{"formula": "Al_Si defect near the polar-face SiO₂/4H-SiC interface", "case": "in the 4H-SiC, 5.9 Å away from interface 1 with SiO₂, Si face (0001)", "xc": "HISS", "remark": "one site in one model; the same calculation in HSE06 missed its lab check", "ε(0/-1) − E_VBM, 4H-SiC [eV]": 0.77}